First-principles data

## Au$_{4}$Ni$_{3}$ (space group I4/mmm), -1.2% uniaxial strain along [100]
EAM (force field) results
energy relative to the unstrained cell: 0.382 meV/atom
uniaxial stress, positive in tension: -0.741 GPa